## Sn₄CaTe₅ (110) surface (I4/mmm)
band alignment in G0W0 (on r2SCAN's bands) results
remark: about 0.8 eV less on a face of like energy
G0W0 conduction band offset relative to InP for the most stable surface: 0.66 eV

## cubic antiperovskite BiCa₃N (110) surface
band alignment in G0W0 (on r2SCAN's bands) results
remark: about 1.0 eV less on a face of like energy
G0W0 conduction band offset relative to InP for the most stable surface: 3.42 eV